We ran r2SCAN meta-GGA on Si substituting for Al at the coincidence interface of NiAl(110) with bcc Ta(110) (one solute atom per 0.70 nm², matched at 2:3 surface cells, rotated by 0°, Ta strained by 0.1% and 0.1%) (remark: not checked against measurements; an idealized interface, with no sites tried inside the Ta; the conductor would break within itself first) and found that its free-surface segregation energy from a substitutional site in bulk NiAl (negative if bound), solute on the NiAl fracture surface is -0.28 eV.
We ran RPBE//r2SCAN+rVV10 on the reaction N-H* + Sn(NMe2)4 → N-Sn(NMe2)3* + HNMe2 (first ligand exchange) on (101) surface of α-cristobalite SiO₂ with a surface NH₂ density of 4.9 nm⁻² (1.63 nm² cell) (remark: r2SCAN+rVV10 missed its lab check on barriers; the surface is metastable, as it has a lower form) and found that its activation energy with respect to the adsorbed reactant is 1.19 eV, its ΔETS with reactants at infinite separation as reference is 1.59 eV, its Eb,rev referenced to the adsorbed products is 0.27 eV and its max(Ej − Ei) over all states i and later states j of the reaction path, including the desorbed state is 1.59 eV.
When the reaction cyclo[C(CH2CH3)CH2CH2CH2CH]* → cyclo[C(CH2CH3)CH2CH2CHCH]* + H* on Rh(211) is calculated with harmonic transition-state theory on RPBE//rev-vdW-DF2, the log₁₀ of the forward rate constant kf (s⁻¹) at 200 °C is 10.4, the log₁₀ of the forward rate constant kf (s⁻¹) at 300 °C is 10.9, the log₁₀ of the forward rate constant kf (s⁻¹) at 400 °C is 11.3, the common logarithm of the rate constant of the back reaction in s⁻¹ per site, at 300 °C and unit coverages is 8.1 and the log10 of the reactive sticking probability at 300 °C is -2.9.
When the gas-phase abstraction Rh(EtCp)(chd) + H → Rh(cyclo[C(CHCH3)CHCHCHCH])(chd) + H2 (chd: 1,3-cyclohexadiene) is calculated with transition-state theory with Eckart tunneling on r2SCAN-D4//ωB97X-D3(BJ) (remark: not checked against measurements), the log₁₀[k∞(100 °C)/(cm³ molec⁻¹ s⁻¹)] is -8.9, the log₁₀[k∞(200 °C)/(cm³ molec⁻¹ s⁻¹)] is -9.1, the log₁₀[k∞(300 °C)/(cm³ molec⁻¹ s⁻¹)] is -9.2 and the log₁₀[k∞(400 °C)/(cm³ molec⁻¹ s⁻¹)] is -9.3.
When an F atom (in F4W; bonded to W, and to Ru of the surface) of reacted WF6 (split into F4W (on Al and Ru) and 2 × F (on Al and Ru)) on pristine RuAl(110) (coverage 1.00 per nm²) is calculated with r2SCAN on r2SCAN+rVV10 geometries (remark: other products may be lower), the Bader atomic charge q(F) in the electronic ground state is -0.66 e, the Bader charge of F with the core hole (hole charge included) is -0.03 e and the Bader electron gain ΔN of the adsorbate in response to core ionization (overestimates the transferred charge) is 0.68.
When the gas-phase dissociative electron attachment e⁻ + HNsBu2 → NsBu2 + H⁻ (parent molecule: di-sec-butylamine) is calculated with r2SCAN-D4//ωB97X-D3(BJ) (remark: not checked against measurements), the thermodynamic energy threshold E_thr at 0 K is 2.98 eV.
When randomly distributed O interstitials in orthorhombic Ni1 Si1 (Pnma) (6.2 per 100 lattice sites) is calculated with r2SCAN on PBEsol geometries (remark: a cell changed shape, which a film might not allow; not fully relaxed), the approximate Ni share of the projected DOS at the Fermi level is 81 %, the approximate Si share of the projected DOS at the Fermi level is 17 % and the approximate O share of the projected DOS at the Fermi level is 2 %.
We ran HSE06 hybrid DFT on a P-on-O substitution (P_{O}) in Mg1 O1 (net spin 1 μB at charge +2 and 2 μB at charge +1) (remark: one charge is never the lowest (negative U); a lower electronic state was found; such values missed their lab check) and found that its E(q = +2, Req of q = +1) − E(q = +2, Req of q = +2) is 1.75 eV and its E(q = +1, Req of q = +2) − E(q = +1, Req of q = +1) is 3.33 eV.
We ran RPBE//rev-vdW-DF2 on rhombohedral Cl3 Sc1 (R-3) (remark: not checked against measurements; has imaginary modes) and found that its harmonic-phonon reaction enthalpy for formation from solid Sc and Cl₂ gas (298 K, 1 bar) is -2.052 eV per atom.
When an ordered monolayer of the alkyne C20H38 (R-C≡CH → RCC* + ½ H2, R = octadecyl) on adsorbate-free Ru(0001) surface (3.97 molecules per nm², 1 per cell) is calculated with r2SCAN+rVV10 on rev-vdW-DF2 geometries (remark: this kind of calculation missed its lab check; such changes were mostly too negative), the coating-induced work function change is -1.29 eV.
We ran rev-vdW-DF2 on the transition state for diffusion of O into the Al-terminated θ-CuAl2(001) surface (1.4 O atoms/nm², between its most stable site up to 2.15 Å deep and that 2.15 to 5 Å deep) and found that its Δz of O from the topmost clean-surface atoms (positive outward) is -2.43 Å, its closest oxygen–aluminum contact distance is 1.77 Å and its AIM atomic charge q_O is -1.73 e.
When diffusion of the Si vacancy along the (101) twin boundary in C54 TiSi2 (with a the shortest axis and c the longest) is calculated with RPBE (remark: not checked against measurements), the defect segregation energy, E_seg, from the TiSi₂ bulk to the boundary (negative for attraction) is -1.28 eV.
When adsorbed SiCl₄ on bare amorphous InGaZnO₄ (coverage 0.86 per nm², intact) is calculated with ωB97M-V//r2SCAN+rVV10 (remark: not checked against measurements; one small patch, and a learned potential made the glass; at best metastable, as a reacted form is lower in r2SCAN+rVV10), the adsorption energy E_ads (negative = exothermic) is -1.42 eV.
When Mo(C6H6)2 adsorbed on amorphous Si2N2O with 1.7 NH2, 3.4 OH and 3.4 NH per nm² (coverage 0.85 per nm², intact) is calculated with HSE06-D3//r2SCAN+rVV10 (remark: not checked against measurements; one small patch, and a learned potential made the glass; the surface is metastable, as it has a lower form), the adsorption energy E_ads (negative = exothermic) is -0.91 eV.
We ran ωB97M-V//ωB97X-D3(BJ) on the gas-phase dissociation IrCp(PMe3)⁺ → Ir(PMe3) + Cp⁺ (remark: not checked against measurements) and found that its D(0 K) is 5.78 eV.
When the band of the wag of SiH2 bonded to C and Ge (mixed with the rock of CH3 bonded to Si; one mode per cell) at the reacting site after the step SiH3CH3(g) → SiH2CH3* + H* (at neighbouring atoms of two dimers in one row (bare Ge and bare Ge)) on clean Si(001)-2×1 (2.4 nm² cell) is calculated with GGA-PBEsol (remark: not checked against measurements; the product may have lower forms; rough, from few k-points), the total in-plane IR intensity per cell (both components added) is 12 km/mol.